First-principles data

[RPBE ΔSCF on r²SCAN+rVV10 geometries] bare cubic TaN(100), distorted, surface Ta atom (bonded to 5 N, and to C of the adsorbate; 0.6 Å below the adsorbate-free surface's top heavy atom; one of 2 alike) beside intact adsorbed acetylacetone (enol), coverage 0.65 per nm² (remark: its lab check passed, but had no case like this; the thin slab distorts; the surface is metastable, as it has a lower form; the slab is probably too thin, so it may be 0.4 eV off; its calibration, in a metal, may not carry over; at best metastable, as a reacted form is lower): tantalum 4f7/2 electron binding energy below the Fermi level after calibration against a single experimental peak = 23.65 eV
[LAK on r²SCAN geometries] amorphous InGaZnO4 of low density (5.53 g/cm³), O atom (neighbours Ga at 1.84 Å (which has 4 O), Ga at 1.85 Å (4 O), Zn at 2.05 Å (5 O); 3.44 Å from the defect) at an O vacancy (charge 0; the missing O was bonded to 2 In and 1 Ga; nearest metals In at 1.5 Å, In at 2.0 Å, Ga at 2.9 Å, Ga at 3.2 Å and In at 3.2 Å) (remark: such values missed their lab check; a learned potential made the glass): nuclear quadrupole coupling constant C_Q of ¹⁷O = -4.56 MHz, EFG asymmetry parameter η = 0.80
[rev-vdW-DF2] clean Si(001)-2×1, band of the antisymmetric deformation of SnH3 bonded to Si (2 modes per cell) at the reacting site after the step SnH4(g) → SnH3* + H* (at the two atoms of one dimer (bare Si and bare Si)), 2.4 nm² cell (remark: not checked against measurements; the product may have lower forms): infrared band strength per cell for out-of-plane polarisation = 8.1 km/mol
[ωB97M-V/SMD//B3LYP-D4] aqueous cleavage of the Sn-O bond of Sn(OH)3-OIn(OH)2(H2O) (a cluster model of an oxide of In, Ga, Zn or Sn, such as IGZO or ITO) by water, 3 extra explicit H2O, pure water, hydrolysis reaction (remark: this method missed its lab check; the change with temperature is unreliable; the metal has fewer neighbors than in many solids, so may react far more easily than its film; the metal may hold too few waters; ωB97M-V's barriers on metals are below measured ones; forms with a further bridge, which can be much lower, were left out): largest free energy barrier at 80 °C measured from the reactants or any preceding minimum = 52.3 kJ mol⁻¹, decadic logarithm of the Eyring–Polanyi rate per bond in s⁻¹ at 80 °C in neat water = 5.1, largest free energy barrier at 160 °C measured from the reactants or any preceding minimum = 53.9 kJ mol⁻¹, decadic logarithm of the Eyring–Polanyi rate per bond in s⁻¹ at 160 °C in neat water = 6.5
[BEEF-vdW on rescaled rev-vdW-DF2 geometries] interstitial N atom beneath the RuAl(100) surface with Al termination, 1.4 × 10¹⁴ N atoms/cm², most stable position down to a depth of 2.15 Å (remark: the same calculation in rev-vdW-DF2 missed its lab check on pure metals): ΔE_abs for NH3(g) → N(abs) + 3/2 H2(g) (negative if exothermic) = 2.28 eV, relative energy (on-surface nitrogen taken as zero) = 1.96 eV
[transition-state theory on optB88-vdW//r²SCAN+rVV10] amorphous HfO2 surface bearing 6.7 OH groups per nm², reaction Hf(NMe2)4 → HfC8H24N4(H)* (in which the surface's O-H bond parts, with what it took from the surface in brackets; Hf(NMe2)4 = tetrakis(dimethylamido)hafnium) at a full inhibitor layer of ethanol (bound by EtOH + OH* → C2H5O* + H2O; 5.9 per nm²), at a gas pressure of 10 Pa, in a 1.19 nm² simulation cell (remark: not checked against measurements; one patch of a glass that a learned potential made; with estimated vibrations): log10 k_fwd (k_fwd in s⁻¹, adsorbed reactant) at 250 °C = -13.2
[DD-PBE0 on r²SCAN+rVV10 geometries] rutile TiO2 with 2 Ga for Ti and 2 interstitial H in 8 formula units, lowest arrangement found, stress-free, space group P1 (remark: not checked against measurements): calculated electronic band gap = 4.0 eV
[ωB97X-D3(BJ)] gaseous IrF2Cl2⁺, singlet, cation of: dichlorodifluoroiridium (remark: a ground state's spin is unsure): Hirshfeld charge on Ir = 0.80 e, Hirshfeld partial charge on each fluorine atom = -0.06 e, Hirshfeld partial charge on each chlorine atom = 0.16 e
[CCSD(T)//ωB97X-D3(BJ)] gaseous BMe2F, name: fluorodimethylborane: vertical IE = 11.40 eV, ionization energy (adiabatic) = 10.52 eV
[r²SCAN+rVV10] InP(110) surface carrying 12.2 adsorbed hydrogen atoms per nm², with no adsorbates beforehand, removal of one surface atom as PH3(g), 1.47 nm^2 surface supercell (remark: not checked against measurements; a rebuilt layer, which a real surface needn't reach; an upper bound): energy cost of removal at the easiest site found, with any ligands abstracted from the surface = 0.25 eV
[r²SCAN-D4//ωB97X-D3(BJ)] gas-phase dissociative electron attachment e⁻ + n-C3F7OCH3 → C2F5⁻ + CH3OCF2, parent molecule: heptafluoropropyl methyl ether (remark: not checked against measurements): reaction threshold energy from thermochemistry at 0 K = 1.94 eV
[r²SCAN + a Boltzmann size-effect model] δ-Ga3Ni5, top-surface normal (101), J ∥ [010], single crystal, p = 0, b > a setting (remark: not checked against measurements; its bulk resistivity comes from a calculation that missed its lab check): electrical resistivity as a 5 nm thin film at 295 K = 32.6 uOhm cm, electrical resistivity as a 10 nm thin film at 295 K = 24.8 uOhm cm, electrical resistivity as a 20 nm thin film at 295 K = 20.5 uOhm cm
[optB88-vdW//rev-vdW-DF2] reaction Ir(acac)3* → Ir(CH3C(O)CC(CH3)O)(acac)2* + H* on Ir(111) precovered with 15.5 Si per nm², 1.61 nm² cell, acac: acetylacetonate (remark: this method puts whole depositions too far uphill; an adsorbed state may be short-lived): ΔE_rxn (species adsorbed separately) = -1.61 eV
[PW6B95-D3(BJ)//ωB97X-D3(BJ)] gas-phase reaction HfCl4 + Si(OH)2(OSiH3)2 → Hf(OSi(OH)(OSiH3)2)Cl3 + HCl, second reactant: a molecular model of a geminal silanol; surface modeled: silica (remark: not checked against measurements; the saddle lies below the separated products; another of the model's groups binds in the highest saddle, which may lie too low): activation enthalpy at 298 K relative to the separated reactants on the singlet surface = -27.8 kJ mol⁻¹
[binary-encounter-Bethe (BEB) theory on Hartree-Fock orbitals with an ωB97M-V threshold] gaseous InCl2(OSiH3), name: dichloro(siloxo)indium (remark: not checked against measurements): σ_max (total electron-impact ionization) = 14.7 Å², electron energy at the peak of the ionisation cross section = 76 eV
[HSE06//r²SCAN+rVV10] rearranged configuration of a-SiO2 with free surface OH after HF adsorption at 2.8 molecules/nm², 1.45 nm^2 surface supercell (remark: a rebuilt layer, which a real surface needn't reach; one patch of a glass that a learned potential made): E_HOMO of the slab's top half (vs. vacuum level) = -9.54 eV, conduction band minimum of the slab's upper half relative to vacuum = -2.02 eV
[r2SCAN] Ca-Ta co-doped wurtzite GaN with 33.3% Ca and 16.7% Ta on the cation sites, zero stress, single Ga24Ca16Ta8N48 SQS, monodomain state (remark: the same calculation in r2SCAN+rVV10 missed its lab check; uncertain, as one strain is very soft): piezoelectric coefficient d31 = -5.6 pm/V, piezoelectric coefficient d15 = -4.9 pm/V
[r²SCAN ΔSCF] HfSiO4 (space group I41/amd), interstitial H, charge +1, atom: Si with 4 O at 1.60 to 1.71 Å, 2.2 Å from the defect (remark: such values missed their lab check; the frozen core may make Si's shifts 10 to 20% too large): Si 2p XPS chemical shift relative to the defect-free host = 0.89 eV, initial-state Si 2p binding-energy shift with respect to the pristine crystal = 0.85 eV, ΔE_B(Si 2p) due to final-state effects (vs. the pristine host) = 0.04 eV
[r2SCAN] GaN, Cu(Ga) center: nearest-neighbour Cu–N distance, charge state -2 = 2.02 Å, off-center displacement of Cu (charge state -2) = 0.08 Å
[HSE06 on r²SCAN geometries] amorphous 3:2:1 indium-gallium-zinc oxide, O vacancy (charge +1; the missing O was bonded to 1 In, 1 Ga and 1 Zn; nearest metals Ga at 1.9 Å, Zn at 2.5 Å, In at 2.6 Å, In at 3.1 Å and Ga at 3.4 Å) (remark: not checked against measurements; a learned potential made the glass; it may ionize in a larger cell; this form is never the stable one in HSE06): standard deviation of the full EPR spectrum due to In, Ga and H hyperfine splittings = 106.0 mT, standard deviation of the full EPR spectrum due to In, Ga and H hyperfine splittings excluding the largest-contributing nucleus = 24.4 mT, spin delocalization (participation ratio, fraction of the ~170-atom cell) = 0.026
[HSE06] polar o-phase of Hf0.5Zr0.5O2 (space group Pca2_1) doped with W at 12.5% of cation sites and charge-balanced by vacancies on 6.25% of cation sites, σ = 0, single SQS configuration, Zr14Hf12W4O64 (remark: not checked against measurements; the polar phase is strongly distorted): cell length a = 5.452 Å, unit-cell dimension along the b axis = 4.988 Å, c lattice parameter = 5.111 Å
[HSE06 on r²SCAN geometries] amorphous 1:3:2 indium-gallium-zinc oxide, O atom (neighbours Ga at 1.83 Å (which has 4 O), In at 2.16 Å (5 O), In at 2.30 Å (5 O), In at 2.55 Å (4 O); 2.75 Å from the defect) at an O vacancy holding one H (charge -1; as H on metal; the missing O was bonded to 2 In, 1 Ga and 1 Zn; nearest metals Ga at 1.8 Å, In at 1.9 Å, Zn at 2.6 Å, In at 3.0 Å and Ga at 3.6 Å) (remark: such values missed their lab check; a learned potential made the glass; it may ionize in a larger cell; metals trap two of the electrons, and in HSE06 such forms are almost never as stable as charge +1): nuclear quadrupole coupling constant C_Q of ¹⁷O = -2.86 MHz, EFG asymmetry parameter η = 0.58
[ωB97M-V without VV10//ωB97X-D3(BJ)] gaseous V(O)Me, name: methyloxovanadium: total dipole moment = 4.20 D
[PBEsol] nitrogen vacancy in an O-rich TiN(111)/a-HfO2/TiN(111) stack (5.2 additional O per nm²), 6-fold Ti-coordinated site in the electrode, 1.1 Å from interface 1, 8.6×10¹³ cm⁻² (remark: one site in one model; includes a wider rearrangement of the stack; the oxide holds a little charge at the Fermi level; only its sign was checked against measurements): shift of the metal/oxide barrier for electrons (positive toward higher effective work function) = -0.01 eV